Computed values

| formula | case | functional | remark | anharmonic wavenumber (Morse estimate) [cm-1] |
|---|---|---|---|---|
| alpha-cristobalite SiO2 (101) surface carrying 4.9 × 10¹⁴ single silanols/cm² | band of the O-H stretch of hydrogen-bonded OH bonded to Hf and Si (one mode per cell) at the reacting site before the step O-HfCl3* + MeNH2 → O-HfCl2(NHMe)* + HCl (earlier: HfCl4 binds at O-H and loses Cl as HCl), cell covering 1.6 square nanometres | r2SCAN+rVV10 | such values missed their lab check in r2SCAN+rVV10; rough for a hydrogen-bonded group | 3326 |